Simulation summary

tetragonal In4GaAs2Bi3 [I-4m2, No. 119], in the unit cell of In4GaAs2Sb3 | PBEsol (remark: doubtful) | density of electronic states g(E) within roughly 0.2 eV on either side of the Fermi level 0.080 states/eV per atom
hexagonal ZrSeTe [P-6m2, No. 187], in the unit cell of WSeTe | PBE+D3(BJ) | density of electronic states g(E) within roughly 0.2 eV on either side of the Fermi level 0.769 states/eV per atom
tetragonal Sn4ZnSe5 [I4/mmm, No. 139], P = 1 GPa | PBEsol | density of electronic states g(E) within roughly 0.2 eV on either side of the Fermi level 0.107 states/eV per atom
tetragonal CoNiIn2 [P4/mmm, No. 123], (100) plane strained biaxially by +2%, remaining dimensions unchanged | WC | density of electronic states g(E) within roughly 0.2 eV on either side of the Fermi level 0.579 states/eV per atom | average v_F 4.543 10⁵ m/s | DOS spin polarization near E_F -4.10 % | max. atomic spin moment m_s 0.594 μB